Computed values

| formula | symmetry | theory | bulk elastic modulus [GPa] |
|---|---|---|---|
| Sr8YMn15Sb16 | #8 | r2SCAN+rVV10 | 46 |
| FeSbTe | #14 | r2SCAN+rVV10 | 110 |
| BiMoO4 | #63 | r2SCAN meta-GGA | 136 |
| BaBS3 | #14 | r2SCAN+rVV10 | 30 |
| Ag2MgSiSe3S | Cm | r2SCAN meta-GGA | 56 |
| La2MoO6 | #142 | r2SCAN+U | 104 |
| Y8Ge3Te4Se | R-3m | r2SCAN+rVV10 | 69 |
| La3GaTe2 | #70 | r2SCAN+rVV10 | 54 |
| Ti2WO6 | P21/c | r2SCAN+U | 229 |
| AgZn2InS4 | #82 | r2SCAN+rVV10 | 73 |
| BiCdS2Cl | #62 | r2SCAN+rVV10 | 49 |
| Hf2ZnB2 | #65 | r2SCAN meta-GGA | 172 |
| Nb2Se3 | #11 | r2SCAN meta-GGA | 71 |
| Hg2CdS3 | #9 | r2SCAN+rVV10 | 62 |
| FeNi5Al2 | #123 | r2SCAN meta-GGA | 193 |
| FeCoB | Fmmm | r2SCAN meta-GGA | 263 |
| AlSiTe | #166 | r2SCAN meta-GGA | 25 |
| Cu12Ga3Ge | #25 | r2SCAN meta-GGA | 148 |
| ScTaC | #59 | r2SCAN meta-GGA | 135 |
| AsN9 | P21/c | r2SCAN meta-GGA | 8 |
| Ti3FePd12 | #187 | r2SCAN meta-GGA | 194 |
| iron dititanate | #63 | r2SCAN+U | 185 |
| Ba16Zr3Ti12WO48 | R3m | r2SCAN meta-GGA | 133 |
| GdIn3 | #221 | r2SCAN meta-GGA | 59 |